First-principles data

V_O plus 2 N replacing 2 neighboring O, near the a-SiO2/a-InGaZnO4 heterointerface, within non-crystalline SiO2, 0.3 Å from interface no. 1
functional: TASK
remark: one site in one model; one charge is only metastable; involves a charge at which two N have bonded as N2 or its anion; the defect moves or rebonds away from this site; includes a wider rearrangement of the stack; an unsure charge correction; the same calculation in HSE06 missed its lab check
thermodynamic transition level ε(+5/+4) relative to the valence band maximum of amorphous InGaZnO4: -0.04 eV

Mg_Ga near the a-Al2O3/a-InGaZnO4 interface, 0.2 Å deep in the a-InGaZnO4 layer measured from interface 2, bonded to 5 O
functional: TASK
remark: one site in one model; a metastable level in HSE06; the glass itself may hold the carrier; the same calculation in HSE06 missed its lab check
thermodynamic transition level ε(0/-1) relative to the valence band maximum of amorphous InGaZnO4: 0.52 eV